Relaxed structures from a DFT study of interstitial H near the interface of amorphous Al2O3 on amorphous Si3N4

They can include metastable forms and reference structures, such as a clean host or a free molecule. Learned potentials proposed many of the starting structures, and made any amorphous part.

A periodic cell (Al52HN72O78Si54, net moment 1 μB), relaxed in r2SCAN:
257
Lattice="11 0 0 0 11 0 0 0 22.616" pbc="T T T"
Si 0.9 6.193 0.121
Si 5.838 1.132 0.218
N 6.622 2.68 0.227
O 0.094 4.748 0.253
N 4.531 4.84 0.261
N 10.736 1.923 0.423
N 0.142 10.227 0.445
O 10.994 7.477 0.548
Si 6 4.201 0.743
Si 10.159 8.882 0.713
Al 2.023 9.905 0.746
N 2.281 3.228 0.788
Al 8.805 2.341 0.953
O 8.614 0.546 1.1
Si 3.18 1.752 1.063
N 2.198 6.027 1.181
N 1.986 0.618 1.334
Si 3.155 4.614 1.27
Si 3.293 7.321 1.401
N 6.944 9.099 1.385
Si 0.321 0.655 1.515
N 8.884 5.983 1.718
N 6.071 0.556 1.798
H 9.883 5.806 1.895
N 2.472 8.681 2.021
Si 7.505 10.694 1.981
N 6.429 4.689 2.327
N 9.542 9.002 2.275
N 4.679 6.995 2.381
N 4.056 1.892 2.538
Si 5.836 8.342 2.503
N 8.829 3.127 2.697
Si 8.084 4.655 2.743
Si 8.615 7.59 2.669
Si 4.887 0.404 3.043
N 3.672 4.492 2.968
N 4.825 9.582 3.112
N 10.933 0.337 3.151
Si 5.075 5.469 3.177
N 7.06 7.445 3.324
Si 3.178 9.293 3.459
Si 9.718 10.152 3.601
N 8.096 10.775 3.632
Si 3.377 2.944 3.715
N 2.862 10.963 3.896
N 1.687 2.525 3.961
Si 1.345 0.854 4.061
N 0.311 4.934 4.101
N 9.44 7.216 4.068
N 5.613 0.725 4.541
Si 8.878 3.063 4.465
N 8.401 4.955 4.47
Si 10.127 5.836 4.722
Si 7.218 6.43 4.722
N 5.681 5.639 4.788
Si 7.213 0.43 4.971
Si 0.709 3.585 4.967
N 2.744 8.802 5.107
N 10.057 9.508 5.159
N 7.685 2.179 5.3
N 4.026 2.799 5.342
N 10.249 2.787 5.499
Si 9.312 8.003 5.636
Si 2.733 10.5 5.599
N 1.18 0.256 5.685
Si 4.9 1.401 5.899
N 7.606 7.481 5.99
N 10.239 6.692 6.226
N 7.199 10.305 6.331
Si 5.195 5.536 6.428
Si 10.892 10.43 6.358
N 1.493 3.747 6.5
Si 2.945 7.834 6.474
N 3.829 0.285 6.619
Si 3.165 3.45 6.69
N 4.632 7.253 6.707
Si 7.183 2.914 6.819
N 9.736 0.508 7.036
N 3.78 4.965 7.05
Si 7.154 8.669 7.09
N 6.051 1.652 7.185
Si 10.039 2.168 7.187
N 1.84 6.73 7.22
N 6.285 4.394 7.259
Si 8.363 10.688 7.531
Si 0.167 6.502 7.581
N 8.797 8.979 7.625
N 0.446 9.431 7.621
N 8.629 2.896 7.825
N 3.18 8.988 7.822
N 3.486 2.53 8.116
Si 0.871 3.927 8.136
Si 3.53 0.838 8.221
Si 2.925 5.841 8.249
Si 4.546 8.005 8.24
N 0.261 2.376 8.464
N 10.684 5.069 8.468
N 6.174 8.434 8.559
Si 10.16 8.856 8.615
Si 1.825 9.652 8.634
N 2.048 0.32 8.812
Si 6.265 1.122 8.829
N 7.61 0.037 9.03
N 10.689 7.368 8.97
Si 6.044 4.08 9.05
N 2.142 4.596 9.068
N 4.77 0.493 9.378
N 3.805 6.889 9.381
Si 8.3 3.268 9.495
N 6.712 2.561 9.573
Si 3.258 3.428 9.595
N 7.507 4.835 9.595
Si 1.184 1.529 9.683
N 4.661 4.311 10.002
Si 10.583 6.037 9.96
N 9.9 9.786 9.963
Si 6.176 8.448 10.302
N 1.597 9.145 10.262
Si 8.374 10.336 10.434
N 2.328 2.45 10.625
Al 3.057 8.116 10.71
N 9.36 3.094 10.831
O 6.269 6.762 10.832
N 4.681 9.113 10.83
Si 7.669 5.782 10.913
O 9.218 6.234 10.912
N 0.264 0.826 10.962
Si 0.288 10.039 10.953
Si 4.572 10.857 10.953
Al 4.57 5.798 11.065
O 0.73 5.923 11.063
N 7.462 9.061 11.202
N 8.636 0.46 11.65
Si 9.842 1.609 11.564
O 3.235 0.116 11.914
O 3.436 6.905 11.953
N 5.669 0.437 12.132
Al 2.641 1.764 12.312
O 7.661 5.01 12.441
O 10.963 9.575 12.419
Al 9.196 3.995 12.465
O 4.964 5.15 12.798
Al 0.929 5.803 12.769
Al 7.354 0.309 12.889
Al 7.298 8.45 12.982
O 3.974 2.768 13.07
O 9.829 2.318 13.191
O 10.55 4.721 13.265
Al 5.352 1.783 13.436
O 1.978 4.447 13.352
Al 4.751 10.252 13.421
O 6.133 7.249 13.484
Al 4.277 7.281 13.494
O 1.428 1.706 13.707
O 1.151 7.205 13.694
Al 9.936 9.709 13.734
Al 6.479 5.495 13.82
O 8.873 8.259 13.81
O 7.091 1.778 13.929
Al 0.616 3.363 13.91
Al 3.673 4.399 13.933
O 3.897 8.889 13.925
O 6.609 9.846 13.9
O 8.74 10.902 14.242
O 4.489 0.609 14.498
Al 8.806 1.707 14.837
O 3.806 6.162 14.776
O 0.284 9.854 14.895
Al 0.999 0.532 15.042
Al 0.895 8.191 15.019
O 7.852 5.968 15.09
O 5.946 4.28 15.168
Al 8.817 7.411 15.405
O 8.747 3.423 15.493
Al 7.461 10.258 15.56
O 10.5 1.245 15.709
O 0.54 3.569 15.692
O 3.382 3.662 15.656
O 10.533 7.386 15.954
O 2.333 0.132 16.113
Al 4.243 0.264 16.211
Al 7.461 4.564 16.18
O 2.2 8.267 16.208
Al 3.114 6.752 16.25
O 8.106 8.768 16.338
O 8.164 0.856 16.429
Al 4.939 3.451 16.504
O 6.023 10.676 16.469
O 1.762 5.67 16.592
Al 10.058 3.583 16.657
Al 1.969 3.915 16.686
O 4.875 1.754 16.925
Al 0.184 6.292 17.179
Al 6.622 1.303 17.297
Al 2.317 9.714 17.261
Al 9.906 0.799 17.352
O 6.831 3.178 17.366
O 9.782 5.197 17.381
O 6.831 5.662 17.594
O 3.966 10.103 17.599
O 4.168 6.812 17.657
O 9.592 2.483 17.968
O 4.564 4.154 18.104
O 9.54 10.188 18.087
Al 5.863 6.963 18.231
Al 8.198 8.946 18.215
O 1.491 3.431 18.331
O 6.367 8.602 18.32
O 0.474 0.792 18.367
O 1.329 9.26 18.605
Al 5.419 10.102 18.608
Al 6.326 4.303 18.746
O 6.722 0.376 18.848
O 0.831 6.43 18.801
O 8.976 7.449 18.825
Al 9.185 5.745 19.314
Al 3.664 6.213 19.292
Al 10.968 10.272 19.285
Al 1.469 1.901 19.412
Al 9.248 3.122 19.546
O 7.923 4.433 19.633
O 3.262 1.786 19.688
Al 4.019 3.362 19.651
O 10.35 4.47 19.788
Al 1.282 7.82 19.843
Al 1.112 4.789 19.883
O 5.375 6.152 19.857
O 2.955 4.785 19.997
O 3.093 7.722 19.991
O 7.982 9.421 20.139
O 5.703 3.405 20.205
O 4.535 10.173 20.155
Al 7.904 0.268 20.293
O 8.138 2.053 20.38
O 10.873 8.767 20.425
O 9.789 0.221 20.474
Al 9.222 8.162 20.596
O 1.412 0.528 20.713
Al 3.337 0.352 20.942
O 1.047 3.145 20.931
O 1.147 6.312 21.147
O 9.095 6.433 21.065
Al 7.226 3.353 21.199
Al 4.11 8.711 21.159
O 5.91 8.098 21.479
Al 10.943 0.512 21.699
O 6.753 0.064 21.8
Al 5.327 6.347 21.829
O 2.893 9.776 21.887
Al 7.087 9.237 22.139
O 8.793 3.714 22.283
O 6.861 5.315 22.268
O 8.89 8.74 22.3
N 4.195 1.219 22.393
Al 8.709 5.454 22.453
O 3.906 7.452 22.484
Si 0.787 3.254 22.573

A periodic cell (Al52HN72O78Si54, charge +1), relaxed in r2SCAN:
257
Lattice="11 0 0 0 11 0 0 0 22.616" pbc="T T T"
Si 0.879 6.187 0.144
Si 5.843 1.118 0.214
N 6.667 2.656 0.219
O 0.105 4.727 0.246
N 4.532 4.811 0.268
N 10.721 1.92 0.399
N 0.132 10.224 0.43
O 0.013 7.508 0.518
Si 6.004 4.171 0.746
Si 10.143 8.881 0.702
Al 2.014 9.886 0.744
Al 8.748 2.329 0.816
N 2.277 3.213 0.777
O 8.599 0.558 1.095
Si 3.177 1.739 1.06
N 2.201 6.019 1.179
N 1.975 0.608 1.318
Si 3.146 4.6 1.272
Si 3.308 7.303 1.401
N 6.907 9.111 1.378
Si 0.308 0.647 1.497
N 8.762 6.065 1.644
N 6.071 0.563 1.801
N 2.49 8.669 2.017
Si 7.499 10.685 1.979
N 9.501 9.014 2.25
N 6.434 4.599 2.35
N 4.705 6.971 2.373
N 4.045 1.877 2.538
Si 5.852 8.331 2.517
N 8.986 3.247 2.641
H 9.973 3.563 2.581
Si 8.649 7.524 2.612
Si 8.109 4.83 2.655
Si 4.885 0.391 3.042
N 3.666 4.478 2.971
N 10.921 0.335 3.135
N 4.832 9.569 3.13
Si 5.084 5.438 3.173
N 7.091 7.468 3.35
Si 3.185 9.279 3.461
Si 9.703 10.144 3.583
N 8.092 10.791 3.628
Si 3.371 2.931 3.715
N 2.856 10.948 3.889
Si 1.339 0.832 4.047
N 1.68 2.504 3.967
N 0.284 4.852 4.044
N 9.513 7.228 4.018
N 8.4 4.987 4.43
N 5.608 0.724 4.542
Si 8.85 3.175 4.549
Si 10.179 5.851 4.665
Si 7.196 6.449 4.729
N 5.678 5.636 4.791
Si 7.208 0.429 4.966
Si 0.712 3.559 4.982
N 2.739 8.795 5.112
N 10.045 9.513 5.153
N 7.646 2.232 5.27
N 4.021 2.797 5.345
N 10.229 2.817 5.53
Si 9.347 7.98 5.575
Si 2.723 10.495 5.593
N 1.169 0.25 5.676
Si 4.891 1.395 5.898
N 7.649 7.471 5.999
N 10.287 6.683 6.185
N 7.205 10.31 6.332
Si 5.186 5.537 6.43
Si 10.882 10.428 6.356
N 1.493 3.75 6.505
Si 2.948 7.836 6.482
N 3.815 0.285 6.617
Si 3.166 3.45 6.694
N 4.636 7.252 6.71
Si 7.159 2.921 6.822
N 9.731 0.514 7.036
N 3.774 4.965 7.059
Si 7.184 8.666 7.09
N 6.047 1.646 7.183
Si 10.03 2.168 7.207
N 1.843 6.736 7.238
N 6.274 4.398 7.266
Si 8.359 10.697 7.541
Si 0.166 6.505 7.575
N 0.446 9.434 7.622
N 8.788 9.002 7.665
N 8.611 2.889 7.826
N 3.187 8.987 7.833
N 3.485 2.531 8.122
Si 0.867 3.932 8.142
Si 3.522 0.837 8.219
Si 4.556 8.005 8.241
Si 2.925 5.842 8.261
N 0.255 2.382 8.476
N 10.678 5.073 8.467
N 6.184 8.429 8.561
Si 10.16 8.867 8.621
Si 1.825 9.653 8.635
N 2.043 0.323 8.819
Si 6.259 1.122 8.831
N 7.611 0.053 9.044
N 10.67 7.37 8.963
Si 6.032 4.081 9.052
N 2.138 4.598 9.078
N 4.764 0.488 9.374
N 3.817 6.889 9.39
Si 8.285 3.261 9.492
N 6.696 2.562 9.579
Si 3.256 3.43 9.601
N 7.501 4.831 9.589
Si 1.184 1.532 9.69
N 4.657 4.315 10.011
Si 10.575 6.042 9.955
N 9.913 9.795 9.977
Si 6.19 8.45 10.302
N 1.602 9.148 10.268
Si 8.383 10.341 10.438
N 2.334 2.449 10.635
Al 3.065 8.123 10.708
N 9.353 3.094 10.824
N 4.696 9.114 10.846
Si 7.663 5.764 10.91
O 9.211 6.218 10.926
O 6.288 6.761 10.853
Si 4.579 10.859 10.948
N 0.269 0.837 10.978
Si 0.299 10.047 10.962
Al 4.568 5.808 11.062
O 0.718 5.929 11.062
N 7.474 9.062 11.206
Si 9.841 1.615 11.565
N 8.645 0.458 11.662
O 3.25 0.109 11.938
O 3.434 6.912 11.958
N 5.675 0.451 12.121
Al 2.647 1.765 12.318
Al 9.221 4.02 12.435
O 7.663 4.997 12.445
O 10.986 9.591 12.436
O 4.968 5.164 12.801
Al 0.937 5.816 12.766
Al 7.351 0.322 12.887
Al 7.292 8.475 12.985
O 3.981 2.78 13.076
O 9.822 2.342 13.187
O 1.981 4.456 13.348
O 10.556 4.735 13.266
Al 5.351 1.783 13.427
Al 4.726 10.266 13.399
Al 4.286 7.287 13.491
O 6.146 7.257 13.485
O 1.426 1.716 13.71
O 1.149 7.211 13.703
Al 9.93 9.727 13.726
Al 6.482 5.504 13.821
O 8.871 8.272 13.804
O 7.087 1.802 13.916
Al 0.617 3.376 13.911
Al 3.675 4.412 13.931
O 3.91 8.891 13.937
O 6.606 9.866 13.897
O 8.737 10.918 14.245
O 4.486 0.617 14.489
Al 8.8 1.722 14.835
O 3.814 6.174 14.779
O 0.268 9.867 14.905
Al 0.992 0.542 15.045
Al 0.885 8.206 15.02
O 7.858 5.975 15.082
O 5.952 4.286 15.157
Al 8.815 7.424 15.399
O 8.746 3.433 15.492
Al 7.458 10.27 15.557
O 10.497 1.267 15.705
O 0.544 3.581 15.688
O 3.384 3.679 15.652
O 10.527 7.394 15.954
O 2.331 0.139 16.105
Al 4.247 0.272 16.203
Al 7.464 4.576 16.181
Al 3.103 6.768 16.243
O 2.196 8.283 16.2
O 8.1 8.776 16.327
O 8.159 0.873 16.425
Al 4.942 3.467 16.499
O 6.022 10.691 16.46
O 1.756 5.684 16.595
Al 10.062 3.579 16.654
Al 1.971 3.931 16.681
O 4.875 1.769 16.904
Al 0.171 6.298 17.182
Al 9.907 0.807 17.347
Al 6.616 1.317 17.294
Al 2.321 9.725 17.26
O 6.821 3.198 17.36
O 9.78 5.194 17.36
O 6.81 5.68 17.566
O 4.158 6.824 17.647
O 3.968 10.119 17.595
O 9.592 2.486 17.97
O 4.546 4.168 18.093
O 9.554 10.19 18.054
Al 5.853 6.977 18.222
Al 8.203 8.954 18.209
O 0.482 0.796 18.349
O 1.5 3.422 18.309
O 6.363 8.611 18.3
O 1.333 9.259 18.597
Al 5.419 10.11 18.611
Al 6.306 4.334 18.741
O 6.712 0.396 18.844
O 0.815 6.434 18.805
O 8.976 7.446 18.803
Al 9.185 5.759 19.335
Al 3.663 6.21 19.282
Al 10.971 10.275 19.267
Al 1.48 1.901 19.398
Al 9.222 3.14 19.535
Al 4.012 3.364 19.644
O 7.912 4.454 19.604
O 3.269 1.783 19.677
O 10.344 4.468 19.772
O 5.377 6.141 19.831
Al 1.1 4.803 19.904
Al 1.276 7.818 19.854
O 2.945 4.788 19.984
O 3.089 7.712 19.988
O 8 9.439 20.084
O 5.695 3.417 20.192
O 4.534 10.163 20.154
Al 7.9 0.28 20.288
O 9.794 0.251 20.445
O 8.129 2.075 20.389
O 10.865 8.777 20.409
Al 9.213 8.174 20.585
O 1.417 0.521 20.694
Al 3.338 0.344 20.942
O 1.039 3.131 20.906
O 9.082 6.446 21.059
Al 7.219 3.418 21.191
O 1.134 6.304 21.157
Al 4.11 8.698 21.159
O 5.919 8.08 21.457
Al 10.95 0.499 21.682
O 6.754 0.05 21.79
Al 5.329 6.325 21.831
O 2.891 9.764 21.885
O 8.804 3.752 22.247
O 6.841 5.254 22.215
Al 7.068 9.225 22.159
O 8.874 8.763 22.276
N 4.201 1.217 22.388
Al 8.718 5.502 22.496
O 3.921 7.433 22.479
Si 0.789 3.245 22.552

A periodic cell (Al52HN72O78Si54, charge -1), relaxed in r2SCAN:
257
Lattice="11 0 0 0 11 0 0 0 22.616" pbc="T T T"
Si 0.847 6.184 0.133
Si 5.83 1.128 0.221
N 10.659 1.935 0.236
N 6.614 2.674 0.211
O 0.085 4.726 0.176
N 4.504 4.842 0.271
N 0.144 10.094 0.318
O 10.888 7.411 0.518
N 2.267 3.241 0.717
Si 5.975 4.19 0.75
Si 10.132 8.87 0.676
Al 1.89 9.955 0.799
Al 8.756 2.357 0.885
O 8.558 0.564 1.065
Si 3.166 1.766 1.052
N 2.168 6.04 1.179
N 1.919 0.691 1.321
Si 3.114 4.619 1.27
Si 3.271 7.331 1.423
N 6.872 9.121 1.393
Si 0.362 1.249 1.738
N 8.737 6.005 1.654
N 6.051 0.559 1.803
N 2.464 8.699 2.037
Si 7.496 10.694 1.975
N 9.478 8.976 2.235
N 6.396 4.641 2.34
H 0.348 2.561 2.373
N 4.668 6.991 2.403
N 4.041 1.886 2.542
Si 5.852 8.328 2.54
Si 8.114 4.714 2.648
Si 8.661 7.468 2.599
N 8.791 3.133 2.65
Si 4.875 0.39 3.049
N 3.642 4.482 2.975
N 10.966 0.287 3.175
Si 5.069 5.446 3.165
N 4.838 9.564 3.163
N 7.1 7.454 3.349
Si 3.189 9.273 3.467
Si 9.736 10.122 3.544
N 8.114 10.78 3.617
Si 3.395 2.93 3.738
N 2.884 10.939 3.921
N 9.546 7.178 3.995
Si 1.354 0.796 4.113
N 1.764 2.456 4.116
N 0.387 4.878 4.114
Si 8.871 3.082 4.41
N 8.427 4.953 4.431
N 5.627 0.725 4.541
Si 10.171 5.78 4.659
Si 7.222 6.407 4.708
N 5.683 5.623 4.79
Si 7.235 0.424 4.948
Si 0.735 3.542 5.004
N 2.751 8.772 5.123
N 10.044 9.481 5.147
N 7.699 2.183 5.288
N 4.088 2.82 5.368
N 10.247 2.78 5.494
Si 9.372 7.934 5.522
Si 2.76 10.466 5.616
N 1.2 0.193 5.731
Si 4.927 1.397 5.901
N 7.668 7.454 5.981
N 10.274 6.648 6.191
N 7.216 10.3 6.33
Si 5.2 5.517 6.422
Si 10.881 10.384 6.354
N 1.51 3.734 6.545
Si 2.947 7.81 6.483
N 3.851 0.281 6.627
Si 3.186 3.439 6.703
N 4.634 7.232 6.71
Si 7.203 2.907 6.798
N 9.748 0.489 7.045
N 3.795 4.953 7.085
Si 7.21 8.654 7.066
N 6.075 1.649 7.195
Si 10.049 2.151 7.166
N 6.299 4.385 7.261
N 1.842 6.721 7.26
Si 8.362 10.69 7.542
Si 0.155 6.483 7.575
N 0.445 9.405 7.638
N 8.77 9.003 7.714
N 8.643 2.882 7.821
N 3.192 8.974 7.833
N 3.505 2.52 8.137
Si 3.545 0.827 8.221
Si 0.886 3.91 8.163
Si 4.566 7.992 8.229
Si 2.932 5.829 8.27
N 0.266 2.36 8.482
N 10.696 5.052 8.493
N 6.191 8.419 8.549
Si 10.155 8.852 8.63
Si 1.83 9.637 8.632
N 2.068 0.304 8.828
Si 6.284 1.129 8.834
Si 6.058 4.074 9.038
N 10.649 7.348 8.968
N 7.629 0.062 9.055
N 2.155 4.588 9.106
N 4.789 0.486 9.377
N 3.831 6.883 9.396
Si 8.315 3.257 9.478
N 6.724 2.565 9.589
Si 3.28 3.42 9.608
N 7.528 4.83 9.578
Si 1.202 1.519 9.684
N 4.685 4.307 10.014
Si 10.591 6.027 9.965
N 9.934 9.785 9.99
Si 6.208 8.445 10.284
N 1.617 9.134 10.271
Si 8.402 10.337 10.433
N 2.354 2.433 10.639
Al 3.086 8.12 10.704
N 9.374 3.085 10.822
Si 7.675 5.748 10.909
O 6.306 6.753 10.851
N 4.719 9.109 10.85
Si 4.603 10.854 10.943
N 0.293 0.828 10.985
Al 4.58 5.808 11.05
O 9.233 6.176 10.959
Si 0.318 10.037 10.966
O 0.738 5.942 11.074
N 7.493 9.05 11.193
Si 9.863 1.608 11.564
N 8.669 0.448 11.667
O 3.273 0.094 11.94
O 3.449 6.911 11.958
N 5.694 0.455 12.115
Al 2.664 1.751 12.321
Al 9.239 4.022 12.423
O 7.664 4.975 12.444
O 0.011 9.582 12.442
O 4.974 5.172 12.803
Al 0.953 5.819 12.776
Al 7.368 0.321 12.883
Al 7.312 8.469 12.972
O 3.998 2.78 13.068
O 9.848 2.342 13.184
O 1.994 4.453 13.346
O 10.57 4.736 13.264
Al 5.363 1.778 13.426
Al 4.741 10.259 13.385
O 6.17 7.25 13.48
Al 4.309 7.275 13.489
O 1.444 1.706 13.713
O 1.162 7.212 13.718
Al 9.947 9.725 13.726
Al 6.498 5.495 13.822
O 8.888 8.268 13.8
O 7.1 1.796 13.914
Al 0.627 3.366 13.903
Al 3.688 4.41 13.932
O 3.937 8.882 13.931
O 6.627 9.861 13.873
O 8.754 10.917 14.244
O 4.477 0.613 14.468
Al 8.813 1.717 14.848
O 3.829 6.177 14.785
O 0.281 9.87 14.905
Al 0.897 8.21 15.035
Al 1.005 0.544 15.061
O 5.969 4.279 15.143
O 7.873 5.969 15.076
Al 8.824 7.421 15.403
O 8.762 3.423 15.49
Al 7.479 10.269 15.545
O 3.398 3.678 15.638
O 10.505 1.265 15.71
O 0.559 3.564 15.673
O 10.535 7.404 15.956
O 2.349 0.133 16.106
Al 4.266 0.261 16.19
Al 7.482 4.57 16.186
Al 3.104 6.769 16.247
O 2.21 8.293 16.208
O 8.1 8.773 16.314
O 8.171 0.871 16.428
O 6.034 10.711 16.389
Al 4.957 3.46 16.495
O 1.749 5.683 16.551
Al 10.083 3.565 16.658
Al 1.983 3.932 16.669
O 4.874 1.763 16.886
Al 0.172 6.289 17.177
Al 6.613 1.3 17.286
O 6.816 3.19 17.343
O 9.783 5.189 17.312
Al 2.342 9.733 17.284
Al 9.916 0.805 17.363
O 6.79 5.674 17.547
O 4 10.118 17.589
O 4.145 6.829 17.657
O 9.595 2.488 17.98
O 9.57 10.18 18.033
O 4.542 4.153 18.077
Al 5.849 6.976 18.225
Al 8.201 8.96 18.206
O 0.488 0.798 18.339
O 1.494 3.422 18.28
O 6.345 8.617 18.277
O 1.356 9.28 18.617
Al 6.292 4.329 18.737
Al 5.402 10.097 18.677
O 6.691 0.381 18.831
O 0.859 6.439 18.776
O 8.933 7.421 18.774
Al 3.657 6.247 19.308
Al 10.973 10.288 19.298
Al 1.464 1.901 19.416
Al 9.142 5.762 19.358
Al 9.221 3.141 19.556
Al 3.998 3.367 19.642
O 7.899 4.448 19.581
O 3.254 1.787 19.68
O 10.335 4.495 19.74
O 5.376 6.151 19.821
Al 1.099 4.82 19.887
Al 1.264 7.819 19.86
O 2.944 4.804 19.96
O 3.082 7.739 20.017
O 7.991 9.442 20.034
O 5.681 3.421 20.181
O 4.486 10.17 20.178
Al 7.908 0.274 20.3
O 10.817 8.735 20.337
O 9.791 0.239 20.444
O 8.096 2.071 20.358
Al 9.173 8.174 20.588
O 1.388 0.515 20.692
O 1.05 3.16 20.842
Al 3.289 0.348 20.987
O 1.131 6.323 21.141
O 9.038 6.443 21.051
Al 7.198 3.403 21.202
Al 4.073 8.729 21.222
O 5.891 8.1 21.458
O 6.731 0.045 21.779
Al 10.922 0.429 21.767
Al 5.312 6.345 21.863
O 2.9 9.807 21.98
O 8.761 3.755 22.215
O 6.812 5.274 22.213
Al 7.035 9.227 22.199
O 8.816 8.749 22.264
N 4.19 1.239 22.389
Si 0.759 3.25 22.488
Al 8.702 5.497 22.507
O 3.908 7.449 22.508
